DFT (r2SCAN) gives a Zn atom (bonded to 4 O; 3.56 Å from the defect) at interstitial H (charge -1; as H on metal; nearest metals Ga at 1.7 Å, In at 2.0 Å, In at 2.4 Å, In at 3.2 Å and Ga at 3.4 Å) in low-density a-InGaZnO4 model with ρ = 4.75 g·cm⁻³ (remark: such values missed their lab check; a learned potential made the glass; usually not the lowest form at this charge) a quadrupole coupling C_Q of ⁶⁷Zn of 21.7 MHz and a field-gradient asymmetry η of 0.77.